- Ba2Ag2S2Se (C2/m), +1.5% biaxial strain in the (001) plane: HSE06 largest Ba–ligand distance in the first coordination shell 3.676 angstrom, strain perpendicular to the (001) plane -0.708 %